Calculated properties

Calculations on a H interstitial in AgLi3Te2 [No. 122] with r2SCAN, against HSE06's band edges yield a defect's deepest level, from the nearer band edge of 1.12 eV, a defect's donor level, below the conduction-band bottom of 1.59 eV and a defect's acceptor level, above the valence-band top of 1.12 eV. With r2SCAN+rVV10, against HSE06's band edges, we obtain for P on S's site in Rb2S [Pnma] a defect's deepest level, from the nearer band edge of 1.11 eV, a defect's donor level, below the conduction-band bottom of 2.14 eV and a dopant's acceptor level above the valence-band top of 2.01 eV. Calculations on a H interstitial in lanarkite (monobasic lead sulfate) with r2SCAN, against HSE06's band edges yield a defect's deepest level, from the nearer band edge of 1.22 eV, an interstitial hydrogen's donor level below the conduction-band bottom of 1.22 eV and a defect's acceptor level, above the valence-band top of 3.08 eV. With r2SCAN+rVV10, against HSE06's band edges, we obtain for a H interstitial in CsS2Sm [No. 166] (remark: 4f levels left out) a defect's deepest level, from the nearer band edge of 0.85 eV, an interstitial hydrogen's donor level below the conduction-band bottom of 0.85 eV and a defect's acceptor level, above the valence-band top of 2.06 eV. Calculations on a H interstitial in Li4N3Ta [No. 73] with r2SCAN, against HSE06's band edges yield a defect's deepest level, from the nearer band edge of 1.43 eV, a defect's donor level, below the conduction-band bottom of 1.43 eV and a defect's acceptor level, above the valence-band top of 2.37 eV. Calculations on a H interstitial in AcCuSe2 [No. 62] with r2SCAN, against HSE06's band edges yield a defect's deepest level, from the nearer band edge of 0.43 eV, a defect's donor level, below the conduction-band bottom of 0.43 eV and an interstitial hydrogen's acceptor level above the valence-band top of 1.01 eV. Calculations on a H interstitial in palladium thiophosphate [No. 164] with r2SCAN+rVV10, against HSE06's band edges yield a defect's deepest level, from the nearer band edge of 0.79 eV, a defect's donor level, below the conduction-band bottom of 0.79 eV and an interstitial hydrogen's acceptor level above the valence-band top of 1.81 eV. Calculations on Sc at the Si position in AlBC38N2Si38 [No. 6] with r2SCAN, against HSE06's band edges yield a defect's deepest level, from the nearer band edge of 0.62 eV and a defect's acceptor level, above the valence-band top of 0.62 eV. Calculations on a H interstitial in O4Rb4Sn [No. 2] with r2SCAN, against HSE06's band edges yield a defect's deepest level, from the nearer band edge of 0.51 eV, an interstitial hydrogen's donor level below the conduction-band bottom of 0.51 eV and a defect's acceptor level, above the valence-band top of 3.28 eV. Calculations on Tl on Pb's site in Pb2OF2 [P42/nmc] with r2SCAN, against HSE06's band edges yield a defect's deepest level, from the nearer band edge of 1.37 eV, a defect's donor level, below the conduction-band bottom of 2.47 eV and a dopant's acceptor level above the valence-band top of 1.37 eV. Calculations on C at the N position in ClLi4N [No. 166] with r2SCAN, against HSE06's band edges yield a defect's deepest level, from the nearer band edge of 1.12 eV, a defect's donor level, below the conduction-band bottom of 2.12 eV and a dopant's acceptor level above the valence-band top of 1.72 eV. Calculations on In at the Sn position in Br5Sn2Tl [No. 140] with r2SCAN+rVV10, against HSE06's band edges yield a defect's deepest level, from the nearer band edge of 1.30 eV, a defect's donor level, below the conduction-band bottom of 1.70 eV and a defect's acceptor level, above the valence-band top of 1.30 eV.